First-principles data

1. NaNbN2 (#33): r2SCAN theoretical band gap 2.66 eV